Al diffusion along the Σ5 (001) twist grain boundary in fcc Cu by PBEsol (remark: the same calculation in r2SCAN missed its lab check) => activation energy for diffusion along [310] (including any defect formation energy) 0.94 eV
Sn diffusion along the [1-210] symmetric tilt boundary with a (10-11) boundary plane in hcp Ru by PBEsol (remark: the same calculation in r2SCAN missed its lab check) => activation energy for diffusion along [1-210] (including any defect formation energy) 3.68 eV, activation energy for diffusion along [10-1-2] (including any defect formation energy) 4.44 eV, change in diffusion activation energy from bulk to boundary (direction of lowest activation energy) -1.38 eV, activation energy in the easiest direction minus the bulk value, plus the segregation energy -1.63 eV
tin diffusion along the Σ5 (310)[001] symmetric tilt grain boundary in fcc rhodium by PBEsol (remark: the same calculation in r2SCAN missed its lab check) => activation energy for diffusion along [001] (including any defect formation energy) 2.40 eV
boron volume diffusion in crystalline fcc iridium by r2SCAN (remark: this method missed its lab check) => Arrhenius activation energy for diffusion, including any point-defect formation term 2.40 eV
N diffusion along the coincidence interface of Ir(111) with Ta-terminated WC-type TaN(0001), matched at 16:13 surface cells, rotated by 13.9°, TaN strained by 2.7% and 2.7% by r2SCAN (remark: this method missed its lab check; an idealized interface) => activation energy for diffusion along [-101] (including any defect formation energy) 1.86 eV, activation energy for diffusion along [1-21] (including any defect formation energy) 1.86 eV, change in diffusion activation energy from bulk to boundary (direction of lowest activation energy) -0.40 eV, activation energy in the easiest direction minus the bulk value, plus the segregation energy -3.49 eV